According to DFT (LDA), LiNbOsGe (F-43m) (remark: without LO-TO splitting) has a highest phonon wavenumber at q = 0 (without LO–TO splitting) of 427 cm⁻¹. According to PET-OMAD-S (machine-learned potential), HfPtPdZn (I-4m2) (remark: without LO-TO splitting) has a highest phonon wavenumber at q = 0 (without LO–TO splitting) of 182 cm⁻¹. According to DFT-HSE06, tetragonal Cu2InAuSn2 (P-4m2, No. 115) (remark: without LO-TO splitting) has a highest phonon wavenumber at q = 0 (without LO–TO splitting) of 179 cm⁻¹. According to DFT-PBEsol, orthorhombic TaWMo2P4 (Fmm2, No. 42) (remark: without LO-TO splitting) has a highest phonon wavenumber at q = 0 (without LO–TO splitting) of 439 cm⁻¹.